Simulation summary

| formula | case | theory | remark | result |
|---|---|---|---|---|
| gaseous InC8H18NO, the monomer of In2(C6H12NO)2(Me)4 (C6H12NO has SMILES CC([O-])=NC(C)(C)C) | from the crystal with space group P-1, hypothetical packing copied from the Al analogue | rev-vdW-DF2 | - | μ 2.44 D; smallest harmonic vibrational wavenumber ν̃_min 26 1/cm |
| non-crystalline In–Ga–Zn oxide with [In]:[Ga]:[Zn] = 5:1:3 | Zn atom (bonded to 4 O; 3.58 Å from the defect) at an O vacancy (charge 0; the missing O was bonded to 2 In, 1 Ga and 1 Zn; nearest metals Ga at 1.8 Å, In at 2.1 Å, In at 2.1 Å, Zn at 2.5 Å and Ga at 3.5 Å) | r²SCAN | not checked against measurements; a learned potential made the glass; with the core hole its sign may differ | initial-state Zn 1s core-level binding energy shift relative to the Zn average in the defect-free film 0.15 eV; initial-state Zn 1s core-level binding energy shift relative to the same atom in the defect-free structure 0.12 eV |
| a-InGaO (In:Ga = 1:2) | O atom (bonded to 1 In and 2 Ga at 1.82 to 2.28 Å), defect-free, melt-quenched sample 1 | LAK on r²SCAN geometries | such values missed their lab check; a learned potential made the glass | ¹⁷O quadrupolar coupling constant C_Q 4.94 MHz |
| gaseous Fe(CO)3(NMe3) | name: tricarbonyl(trimethylamine)iron | ωB97X-D3(BJ) | - | Hirshfeld charge on Fe -0.01 e; net Hirshfeld charge of each carbonyl (CO) ligand -0.09 e; Hirshfeld charge on the trimethylamine ligand 0.28 e; spin population (Hirshfeld) of the iron atom 1.97; Hirshfeld spin population on each CO ligand -0.02; Hirshfeld spin population on the trimethylamine ligand 0.09 |
| gaseous AlF3(OH2) | - | PBE0-D3(BJ) | - | shortest Al–F bond distance between the central atom and a ligand 1.644 Å; longest aluminum-fluorine distance from centre to ligand 1.655 Å; distance from the central Al to the ligand O atom 1.935 Å; intrinsic atomic orbital (IAO) charge of the central Al atom 1.68 e; net atomic charge of the central aluminum atom by Bader partitioning 2.58 e |
| amorphous Al2O3 film surface with an areal OH density of 7.2/nm² | reaction O-H* + SiH3Cl → O-SiH3* + HCl, supercell area 1.11 nm², p_gas = 10 Pa | transition-state theory on HSE06-D3(BJ)//r²SCAN+rVV10 | r2SCAN+rVV10 missed its lab check on sticking probabilities; a higher saddle may lie on the way; includes a surface proton's move; one patch of a glass that a learned potential made; other bonds change too; the saddle may be that of another motion; the slab has a lower form | log10 of the net turnover frequency in s⁻¹ at 150 °C, neglecting competing reactions 3.5; log10 of the net turnover frequency in s⁻¹ at 250 °C, neglecting competing reactions 2.9; log10 of the net turnover frequency in s⁻¹ at 350 °C, neglecting competing reactions 2.4; log10 of the net turnover frequency in s⁻¹ at 450 °C, neglecting competing reactions 2.1 |
| nitrogen substituting for oxygen in amorphous gallium zinc oxide with Ga:Zn = 1:5 | charge +1, as N bonded to an O, with O bonded to Zn at 2.00 Å, Zn at 2.15 Å, Zn at 2.48 Å, and N bonded to Zn at 1.89 Å, Ga at 1.93 Å, Zn at 1.98 Å | r²SCAN | a learned potential made the glass | length of the O–N bond 1.545 Å; wavenumber of the highest harmonic normal mode of the defect in a frozen host 743 1/cm; net atomic charge of that O from Bader analysis -0.86 e; net atomic charge of that N from Bader analysis -0.91 e |
| perovskite-phase BaTiO3 with Ca occupying 6 of the Ba sites in 8 formula units | one stress-free quasi-random supercell, space group: P42mc, pseudocubic axes: a ≤ b ≤ c, single domain, temperature: 0 K, strain: fixed | r²SCAN+rVV10 with PBEsol's Born charges and ε∞ | this method missed its lab check; the perovskite cell's tilts and polarity may come from its cation order; the cell is polar, so this may be a frozen ferroelectric's response | large-signal εr (E ∥ b, ±1 MV/cm) 151; electric-field-induced polarisation in the b direction under 1 MV/cm 13.28 μC cm⁻²; stored energy density ∫E dP from 0 to 1 MV/cm along b 5.74 J/cm³ |
| bare, unpassivated (-111) surface of the monoclinic polymorph of ZrO2 | surface Zr atom (bonded to 6 O and 2 H, and to B of the adsorbate; 1.3 Å below the adsorbate-free surface's top heavy atom) beside reacted B2H6 (rearranged), surface concentration Γ = 0.75 nm⁻² | HSE06 ΔSCF on r²SCAN+rVV10 geometries | its lab check passed, but had no case like this; other products may be lower; less sure for a transition metal in a compound | Zr 3d5/2 binding energy shift relative to the substrate peak 0.07 eV |
| pristine tungsten (110) substrate | Cl atom (in C10H9ClHf; bonded to Hf, and to 2 W of the surface) of reacted HfCp2Cl2 (split into C10H9ClHf (on W), H (on W) and Cl (on W)), surface concentration Γ = 0.88 nm⁻² | RPBE ΔSCF on r²SCAN+rVV10 geometries | its lab check passed, but had no case like this; other products may be lower | Cl 2p3/2 XPS peak position on a Fermi-referenced binding-energy scale calibrated with one measured line 199.45 eV |
| β-Ga2O3 | substitutional La impurity at the Ga site, Ga(oct) site, charge state 0, directional average | PBEsol (partly with r²SCAN force constants) + T-matrix and Boltzmann transport | the same calculation in r2SCAN missed its lab check | concentration of defects at which the phonon thermal conductivity at room temperature falls by 10% 1.7e+19 cm⁻³; concentration of defects at which the phonon thermal conductivity at room temperature falls by 50% 2.8e+20 cm⁻³ |
| hydroxylated (101) surface of α-cristobalite SiO2 with 4.9 single silanol groups nm⁻² | etch step (*O)2(*S)SiF + H(g) → (*O)(*S)SiF• + *OH (H• breaking the Si-O back bond, from the O side; S in place of one of the site's O neighbours), lateral cell area of 1.63 nm² | r²SCAN+rVV10 | - | O-H distance of the newly formed bond in the product 0.97 Å |
| bare rhenium (0001) facet | etch step CH3Cl(g) → CH3 (on 3 Re) + Cl (on 3 Re) (CH3Cl breaking its C-Cl bond), lateral cell area of 1.05 nm² | transition-state theory on rev-vdW-DF2//r²SCAN+rVV10 | not checked against measurements; its electronic state is in doubt | log10 of the rate of passing over the activation barrier in s⁻¹ per available site, gas reactant at 1 Torr, 250 °C 4.4; log10 of the rate of passing over the activation barrier in s⁻¹ per available site, gas reactant at 1 Torr, 600 °C 4.2; lg(k/s⁻¹) at 25 °C, reactant already adsorbed 6.6; lg(k/s⁻¹) at 250 °C, reactant already adsorbed 9.5; lg(k/s⁻¹) at 600 °C, reactant already adsorbed 11.2 |
| amorphous InGaZnO4 quenched at 270 K/ps | Ga atom (bonded to 4 O; 3.28 Å from the defect) at an O vacancy holding one H (charge -1; as H on metal; the missing O was bonded to 1 In, 1 Ga and 2 Zn; nearest metals Ga at 1.9 Å, Zn at 2.4 Å, Zn at 2.5 Å, In at 2.9 Å and Ga at 3.4 Å) | r²SCAN | such values missed their lab check; a learned potential made the glass; it may ionize in a larger cell; metals trap two of the electrons, and in HSE06 such forms are almost never as stable as charge +1 | C_Q (e²qQ/h) of ⁷¹Ga -9.2 MHz; asymmetry ηQ of the quadrupole coupling tensor 0.72 |
| clean (111) surface of copper | C6H6 adsorbed, lateral cell area: 0.88 nm² | transition-state theory on optB88-vdW//r²SCAN+rVV10 | not checked against measurements | activation energy for molecular desorption from the Arrhenius equation at 250 °C 0.54 eV; base-10 logarithm of the rate constant for desorption of the intact molecule in s⁻¹ at 150 °C 8.4; base-10 logarithm of the rate constant for desorption of the intact molecule in s⁻¹ at 250 °C 9.7; base-10 logarithm of the rate constant for desorption of the intact molecule in s⁻¹ at 350 °C 10.5; base-10 logarithm of the rate constant for desorption of the intact molecule in s⁻¹ at 450 °C 11.1 |
| wurtzite AlN | substitutional Ti impurity at the Al site adjacent to the H interstitial, charge 0, atom: N with 3 Al at 1.88 to 1.91 Å and 1 Ti at 1.98 Å, 2.0 Å from the defect | r²SCAN | - | net Bader charge on N in the ground state -2.15 e; Bader charge difference Δq of N (defective minus pristine crystal) 0.25 e |